Formula & Symmetry & Case & Method & Remark & Result & observed \\
\hline
orthorhombic BeSiN2 & Pna21 & Se substituting for N (site 2 of 2), 1 in 32 & HLE16 & - & net spin moment of the cell 0.998 μB; largest spin moment on one atom 0.197 μB & - \\
La₂Pt₄ZnGa₃ & P4̄m2 & neutral point defect Pt_Ga (5-fold site), 30-atom supercell & HISS & - & density of states within about 0.4 eV of the Fermi level 0.474 states/eV per atom & - \\
Cs2Li2TiTe4 & P2 & - & r²SCAN & - & mean electron mass 1.76 electron masses & - \\
HfZrSSe₃ & P3m1 & point defect Sb_S (next to 3 Zr), 1/6 substitution & HSE06+D3(BJ) & - & theoretical gap between filled and empty levels 0.000 eV & - \\
CdHg4Zn3Te8 & Cmm2 & neutral Hg interstitial, 32-atom cell & HSE & doubtful & net spin moment of the cell 0.250 μB; largest spin moment on one atom 0.074 μB & - \\
Mg₂Rh₂Al(100) surface & P4/mbm & 12.6 Å thick layer & GGA-PBEsol & - & surface energy 1.97 J/m² & - \\
Co₄ZrNbGe₄ & Cmmm & - & HSE & - & volume 13.8 Å³ per atom & - \\
CoAl₆Ge₂ & P6̄2m & - & PET-OMat-S (machine-learned potential) & - & volume 16.1 Å³ per atom & - \\
M-type gadolinium orthotantalate & C2/c & point defect Ir_Ta, 1/4 substitution & r²SCAN & - & substitution energy 9.55 eV & - \\
LuPtP & P-6m2 & (11-20) surface, 10.1 Å film & HSE12s+SOC & - & theoretical band gap 0.00 eV & - \\
rhombohedral germanium(II) telluride & - & point defect Pb_Ge, 1/27 substitution & HSE12 & - & theoretical widest gap near the Fermi level 1.041 eV; theoretical gap between filled and empty levels 1.041 eV & undoped GeTe (R3m): optical gap = 0.8 eV (crystalline, approximate absorption edge, probably Burstein-shifted above the true gap) \\
NiGaF₆ & R3̄ & point defect Zn_Ga, 1/4 substitution & GGA-PBEsol & - & lattice constant a 4.878 Å; lattice constant c 13.00 Å; mean distance from the doped site to its 6 nearest neighbours 1.995 Å; change in volume per atom -0.178 % & - \\
carborundum(010) surface & Cm & 7.4 Å thick layer & GGA-PBEsol & - & mean distance to the nearest neighbour 1.756 Å; distance between the film's outermost nuclei 7.311 Å; shortest distance between two atoms 1.445 Å & - \\
Sc₆Sn₂O & P3̄m1 & - & HISS & - & density of states within about 0.4 eV of the Fermi level 0.765 states/eV per atom & - \\
Pd₈Cu₃(001) surface & C2/m & 9.4 Å thick layer & PET-OMat-S (machine-learned potential) & - & surface energy 1.69 J/m² & - \\
Sr₂Sb₂Te(100) surface & I4/mmm & 6.4 Å thick layer & r2SCAN+SOC & - & work function 3.84 eV & - \\
RbZnP & P63/mmc & (11-20) surface, 4.1 Å film & r2SCAN+D4 & - & ionization potential 3.06 eV & - \\
BaZnAl₃ & I4mm & point defect Ge_Al (5-fold site), 1/15 substitution & r2SCAN+SOC & - & density of states within about 0.4 eV of the Fermi level 0.307 states/eV per atom & - \\
RhNi₃(100) surface & I4/mmm & 7.1 Å thick layer & r²SCAN & - & net moment 0.86 μB per atom & - \\
BeCdSe₂ & Pna2₁ & point defect Sb_Se (site 1 of 2), 1/16 substitution & DD-r2SCANH & - & theoretical widest gap near the Fermi level 1.425 eV; theoretical gap between filled and empty levels 1.133 eV; net spin moment of the cell 1 μB; largest spin moment on one atom 0.231 μB & - \\
BaFeRhAs₂(100) surface & I4̄m2 & 4.0 Å thick layer & PBEsol+SOC & - & largest spin moment on one atom 2.330 μB; largest orbital moment on one atom, in size 0.036 μB & - \\
BaAlSnH & - & (112̄0) surface slab, film thickness ~11 Å, plane indexed on the ordered lattice, I replacing the outermost H atoms & mTASK & - & ionization potential 4.14 eV & - \\
chalcopyrite ZnSnAs2 & I-42d & Pd substituting for Sn, 1 in 8 & r²SCAN & doubtful & substitution energy 1.37 eV & - \\
CrRh2 & Cmcm & (010) surface, 13.7 Å film & GGA-PBEsol & - & density of states within about 0.2 eV of the Fermi level 1.326 states/eV per atom & - \\